Computed values

1. ZnMgO₂ in Pmc2₁, #26, Pd interstitial, alloy with an ordered atomic arrangement: DD-RSH-CAM nearest-neighbor Pd-O distance (charge state +4) 1.95 Å, nearest-neighbor Pd-O distance (charge state +3) 1.99 Å, nearest-neighbor Pd-O distance (charge state +2) 2.12 Å, nearest-neighbor Pd-O distance (charge state +1) 2.02 Å, nearest-neighbor Pd-O distance (charge state 0) 2.01 Å